| Compound | Space group | Case | Theory | Remark | Net spin on the atom (in its Voronoi cell) [electrons] |
|---|---|---|---|---|---|
| HfO₄Zr | Pc, no. 7 | Sr–Ti defect pair (Sr_Hf–Ti_Hf), polar orthorhombic phase, Hf and Zr in alternate (001) planes, charge -1, spin 1/2, about C1 symmetry, nucleus: Ti with 6 O at 1.77 to 2.22 Å, part of the defect, 3.87 Å from the atom with the most spin | hybrid DFT (HSE06) | this charge is never the stable one | 0.000 |